When L10 FePd (under an applied pressure of 5 GPa) is calculated with MEAM (force field), the lowest optical phonon at the zone centre (negative if imaginary) is 138.0 cm⁻¹. We ran EAM (force field) on L10 AuCu (remark: doubtful: it relaxed to a cell whose proportions differ from the given one's by over 8%) and found that its lowest optical phonon at the zone centre (negative if imaginary) is 138.6 cm⁻¹. When LuInGa2O6 (space group R3) is calculated with MACE-MPA-0 (machine-learned potential), the lowest optical phonon at the zone centre (negative if imaginary) is 117.1 cm⁻¹. When rock-salt CsBr ((001) plane strained biaxially by -1.5%) is calculated with DFT (PBE), the lowest optical phonon at the zone centre (negative if imaginary) is 59.52 cm⁻¹. We ran DFT (PBEsol) on SrSnCO (space group P3m1) and found that its lowest optical phonon at the zone centre (negative if imaginary) is 83.33 cm⁻¹. We ran r2SCAN meta-GGA on HfWN2 (space group P3m1) and found that its lowest optical phonon at the zone centre (negative if imaginary) is 84.11 cm⁻¹. When ScSbO4 (space group I-4) is calculated with r2SCAN meta-GGA, the lowest optical phonon at the zone centre (negative if imaginary) is 54.75 cm⁻¹. When Li2IrOsO6 (space group R-3) is calculated with SevenNet-0 (machine-learned potential), the lowest optical phonon at the zone centre (negative if imaginary) is 97.76 cm⁻¹. We ran PET-OMat-S (machine-learned potential) on CrNbO4 (space group Pmn21) and found that its lowest optical phonon at the zone centre (negative if imaginary) is 47.71 cm⁻¹. We ran MACE-MPA-0 (machine-learned potential) on HfSiCSn (space group P3m1) and found that its lowest optical phonon at the zone centre (negative if imaginary) is -49.49 cm⁻¹. When RuCoSi4 (space group P4/mmm) is calculated with SevenNet-0 (machine-learned potential), the lowest optical phonon at the zone centre (negative if imaginary) is 98.80 cm⁻¹. When GeSSe (space group P3m1) (on the lattice of SnSSe) is calculated with DFT-LDA, the lowest optical phonon at the zone centre (negative if imaginary) is 130.6 cm⁻¹. We ran MACE-MPA-0 (machine-learned potential) on Lu2GaAlO6 (space group C2/m) and found that its lowest optical phonon at the zone centre (negative if imaginary) is -137.7 cm⁻¹. When Ag2Ga2SSe3 (space group P3m1) (in the In2Ga2SSe3 lattice) is calculated with PBE+D3(BJ), the lowest optical phonon at the zone centre (negative if imaginary) is -57.39 cm⁻¹. We ran DFT (PBE) on MgZn3O4 (space group Pmm2) and found that its lowest optical phonon at the zone centre (negative if imaginary) is 94.91 cm⁻¹. When CaSrSn2O6 (space group Fm-3m) is calculated with DFT (PBEsol), the lowest optical phonon at the zone centre (negative if imaginary) is -220.2 cm⁻¹. When HgMgSeTe (space group Pmm2) (in the HgCdSeTe lattice) is calculated with PET-OMAD-S (machine-learned potential), the lowest optical phonon at the zone centre (negative if imaginary) is 25.18 cm⁻¹. We ran DFT-LDA on a free-standing 2D crystal of Bi2Se2Te (isotropic in-plane strain of +1%) and found that its lowest optical phonon at the zone centre (negative if imaginary) is 43.47 cm⁻¹. When LuAgPF (space group R3m) is calculated with PET-MAD-S 1.6+D3(BJ) (machine-learned potential), the lowest optical phonon at the zone centre (negative if imaginary) is 88.04 cm⁻¹. We ran DFT-LDA on Ge3Si (space group P3m1) and found that its lowest optical phonon at the zone centre (negative if imaginary) is 63.93 cm⁻¹. We ran Stillinger-Weber (force field) on HgZnSeTe (space group R3m) (+2.4% biaxial strain in the (0001) plane, other dimensions held) and found that its lowest optical phonon at the zone centre (negative if imaginary) is 56.07 cm⁻¹. When ZrN (space group P63/mmc) (uniaxial [1-100] strain of -3%) is calculated with SevenNet-l3i5 (machine-learned potential), the lowest optical phonon at the zone centre (negative if imaginary) is 166.7 cm⁻¹. We ran DFT (PBEsol) on Rh3Si2 (space group P-3m1) ((0001) plane strained biaxially by -2%) and found that its lowest optical phonon at the zone centre (negative if imaginary) is 184.2 cm⁻¹. When InAlPAs (space group Pmm2) is calculated with PET-MAD-S 1.6 (machine-learned potential), the lowest optical phonon at the zone centre (negative if imaginary) is 83.48 cm⁻¹. When SiGe (space group P3m1) (+3.6% uniaxial strain along [11-20], other dimensions held) is calculated with Tersoff (force field), the lowest optical phonon at the zone centre (negative if imaginary) is 76.34 cm⁻¹. When NiCrO4 (space group Pnma) is calculated with SevenNet-0 (machine-learned potential), the lowest optical phonon at the zone centre (negative if imaginary) is 42.52 cm⁻¹. We ran DFT (PBEsol) on wurtzite GaP (space group P63mc) (+1% uniaxial strain along [1-100]) and found that its lowest optical phonon at the zone centre (negative if imaginary) is 73.46 cm⁻¹. When NaLaSn2O6 (space group I-42m) is calculated with SevenNet-l3i5 (machine-learned potential), the lowest optical phonon at the zone centre (negative if imaginary) is -137.2 cm⁻¹. We ran DFT (PBE) on ZrHfO4 (space group P-4m2) ((001) plane strained biaxially by +1%) (remark: doubtful) and found that its lowest optical phonon at the zone centre (negative if imaginary) is 24.00 cm⁻¹. We ran r2SCAN meta-GGA on MgHgZnO3 (space group P3m1) and found that its lowest optical phonon at the zone centre (negative if imaginary) is 23.49 cm⁻¹. We ran MACE-MPA-0 (machine-learned potential) on Sc2ZrN2S2 (space group P-6m2) and found that its lowest optical phonon at the zone centre (negative if imaginary) is -106.8 cm⁻¹. When fluorite-type CoSi2 (under biaxial strain of +1.5% in the (001) plane, other dimensions fixed) is calculated with GFN1-xTB (tight binding), the lowest optical phonon at the zone centre (negative if imaginary) is 272.5 cm⁻¹.